Calculated properties

We ran r2SCAN on LaNbO3 (Pnma) and found that its largest atomic magnetic moment is 0.65 Bohr magnetons, its magnetization is 0.00 T and its ferromagnetic stabilization energy relative to the lowest competing magnetic order is -117.3 meV per magnetic atom.
We ran r2SCAN on CuV3O8 (P-1) and found that its largest atomic magnetic moment is 0.69 Bohr magnetons, its magnetization is 0.00 T and its ferromagnetic stabilization energy relative to the lowest competing magnetic order is -34 meV per magnetic atom.
We ran r2SCAN+U+rVV10 on Fe4SiCl12F4 (F-43m) and found that its largest atomic magnetic moment is 4.02 Bohr magnetons, its magnetization is 0.00 T and its ferromagnetic stabilization energy relative to the lowest competing magnetic order is -105 meV per magnetic atom.
When FeSc2AlO6 (P-6m2) is calculated with HSE06, the largest atomic magnetic moment is 3.83 Bohr magnetons, the magnetization is 0.00 T and the ferromagnetic stabilization energy relative to the lowest competing magnetic order is -229 meV per magnetic atom.